First-principles data

| Crystal | Symmetry | Theory | Result |
|---|---|---|---|
| CaMg9Pt2 | I41/amd | DFT (r2SCAN) | Mg–Pt nearest-neighbor distance 2.77 angstrom; distance between nearest magnesium atoms 2.86 angstrom; Ca–Mg nearest-neighbor distance 3.62 angstrom |
| VAu<sub>2</sub>Zn | P4/mmm | DFT (r2SCAN) | Au–Zn nearest-neighbor distance 2.73 angstrom; V–Au nearest-neighbor distance 2.81 angstrom |
| Rh<sub>2</sub>NiSb | I4/mmm | DFT (r2SCAN) | Rh–Ni nearest-neighbor distance 2.68 angstrom; Rh–Sb nearest-neighbor distance 2.68 angstrom |
| Ag<sub>2</sub>TcF<sub>8</sub> | C2/m | r2SCAN+rVV10 | Tc–F nearest-neighbor distance 1.88 angstrom; Ag–F nearest-neighbor distance 2.17 angstrom |
| MoAs<sub>2</sub>O<sub>7</sub> | P2<sub>1</sub>/c | r2SCAN+U+rVV10 | As–O nearest-neighbor distance 1.68 angstrom; Mo–O nearest-neighbor distance 1.68 angstrom |
| La<sub>2</sub>NiPd<sub>3</sub>Sb<sub>4</sub> | P-4m2 | DFT (r2SCAN) | Pd–Sb nearest-neighbor distance 2.61 angstrom; Ni–Sb nearest-neighbor distance 2.64 angstrom; La–Ni nearest-neighbor distance 3.39 angstrom |
| Sr<sub>2</sub>Ag<sub>3</sub>GaGe<sub>4</sub> | P-4m2 | DFT (r2SCAN) | Ag–Ge nearest-neighbor distance 2.58 angstrom; Ga–Ge nearest-neighbor distance 2.67 angstrom; Sr–Ag nearest-neighbor distance 3.32 angstrom |
| NaCa<sub>2</sub>VF<sub>8</sub> | Cmmm | r2SCAN+U | V–F nearest-neighbor distance 1.93 angstrom; Na–F nearest-neighbor distance 2.15 angstrom; Ca–F nearest-neighbor distance 2.20 angstrom |
| YZr<sub>2</sub>InN | P4/mmm | DFT (r2SCAN) | Zr–N nearest-neighbor distance 2.25 angstrom; Y–N nearest-neighbor distance 2.40 angstrom; Y–In nearest-neighbor distance 3.19 angstrom |
| CaAg<sub>2</sub>SiSe<sub>4</sub> | I222 | r2SCAN+rVV10 | Si–Se nearest-neighbor distance 2.28 angstrom; Ag–Se nearest-neighbor distance 2.61 angstrom; Ca–Se nearest-neighbor distance 3.02 angstrom |
| Ag<sub>2</sub>MgInTe<sub>4</sub> | I-4 | r2SCAN+rVV10 | Ag–Te nearest-neighbor distance 2.75 angstrom; Mg–Te nearest-neighbor distance 2.78 angstrom; In–Te nearest-neighbor distance 2.80 angstrom |
| LaMoON<sub>2</sub> | P2<sub>1</sub>/c | DFT (r2SCAN) | Mo–N nearest-neighbor distance 1.91 angstrom; Mo–O nearest-neighbor distance 2.14 angstrom; La–O nearest-neighbor distance 2.42 angstrom |
| ThHfN2Te | P21/m | DFT (r2SCAN) | Hf–N nearest-neighbor distance 2.06 angstrom; Th–N nearest-neighbor distance 2.34 angstrom; Hf–Te nearest-neighbor distance 2.90 angstrom |
| La<sub>7</sub>C<sub>3</sub>I<sub>10</sub> | P-1 | r2SCAN+rVV10 | distance between nearest carbon atoms 1.40 angstrom; La–C nearest-neighbor distance 2.34 angstrom; La–I nearest-neighbor distance 3.17 angstrom |
| Ag6AuBi | P4/mmm | DFT (r2SCAN) | distance between nearest silver atoms 2.88 angstrom; Ag–Au nearest-neighbor distance 2.88 angstrom; Ag–Bi nearest-neighbor distance 3.01 angstrom |
| Ta<sub>4</sub>Fe<sub>5</sub>Zn | P4/mmm | DFT (r2SCAN) | Fe–Zn nearest-neighbor distance 2.58 angstrom; Ta–Fe nearest-neighbor distance 2.58 angstrom |
| Au5Sn2Ge2 | C2/m | DFT (r2SCAN) | Au–Ge nearest-neighbor distance 2.61 angstrom; Au–Sn nearest-neighbor distance 2.81 angstrom |
| La3ZnGa2 | P-3m1 | DFT (r2SCAN) | La–Ga nearest-neighbor distance 3.21 angstrom; La–Zn nearest-neighbor distance 3.25 angstrom |
| SrAgSb | P63/mmc | r2SCAN+rVV10 | Ag–Sb nearest-neighbor distance 2.75 angstrom; Sr–Ag nearest-neighbor distance 3.48 angstrom |
| YCr<sub>3</sub>Fe<sub>9</sub> | Imm2 | DFT (r2SCAN) | distance between nearest chromium atoms 2.28 angstrom; distance between nearest iron atoms 2.40 angstrom; Cr–Fe nearest-neighbor distance 2.44 angstrom; Y–Fe nearest-neighbor distance 3.00 angstrom |
| LiBa<sub>2</sub>Cu<sub>3</sub>Sb<sub>4</sub> | P-4m2 | DFT (r2SCAN) | Cu–Sb nearest-neighbor distance 2.65 angstrom; Li–Sb nearest-neighbor distance 2.76 angstrom; Li–Ba nearest-neighbor distance 3.52 angstrom |
| TaB<sub>3</sub> | C2/m | DFT (r2SCAN) | distance between nearest boron atoms 1.75 angstrom; Ta–B nearest-neighbor distance 2.42 angstrom |
| SrLa<sub>2</sub>As<sub>2</sub> | P4/mbm | r2SCAN+rVV10 | La–As nearest-neighbor distance 3.11 angstrom; Sr–As nearest-neighbor distance 3.15 angstrom |
| Lu(NH3)Br3 | P-1 | r2SCAN+rVV10 | N–H nearest-neighbor distance 1.02 angstrom; Lu–N nearest-neighbor distance 2.34 angstrom; H–Br nearest-neighbor distance 2.48 angstrom; Lu–Br nearest-neighbor distance 2.65 angstrom |
| MoPd<sub>4</sub>Pt | P2/m | DFT (r2SCAN) | Mo–Pd nearest-neighbor distance 2.70 angstrom; distance between nearest palladium atoms 2.73 angstrom; Pd–Pt nearest-neighbor distance 2.73 angstrom |
| Ba<sub>3</sub>GaPu<sub>2</sub>O<sub>9</sub> | P3 | r2SCAN+U | Ga–O nearest-neighbor distance 1.98 angstrom; Pu–O nearest-neighbor distance 2.13 angstrom; Ba–O nearest-neighbor distance 2.93 angstrom |
| YbAuSn | Imm2 | DFT (r2SCAN) | Au–Sn nearest-neighbor distance 2.73 angstrom; Yb–Au nearest-neighbor distance 3.11 angstrom; Yb–Sn nearest-neighbor distance 3.11 angstrom |
| La<sub>2</sub>SnSe<sub>4</sub> | C2/m | r2SCAN+rVV10 | La–Se nearest-neighbor distance 2.93 angstrom; Sn–Se nearest-neighbor distance 2.96 angstrom |
| YZn<sub>2</sub>Si<sub>2</sub> | I4/mmm | DFT (r2SCAN) | distance between nearest silicon atoms 2.36 angstrom; Zn–Si nearest-neighbor distance 2.51 angstrom; Y–Si nearest-neighbor distance 3.07 angstrom |
| AgSbTe | C2/m | r2SCAN+rVV10 | distance between nearest silver atoms 2.76 angstrom; Ag–Te nearest-neighbor distance 2.76 angstrom; Sb–Te nearest-neighbor distance 2.88 angstrom |
| Co2S3 | P-31c | DFT (r2SCAN) | Co–S nearest-neighbor distance 2.24 angstrom |
| Sc<sub>4</sub>AuZn<sub>3</sub> | P4/mmm | DFT (r2SCAN) | Sc–Zn nearest-neighbor distance 2.87 angstrom; Sc–Au nearest-neighbor distance 2.91 angstrom |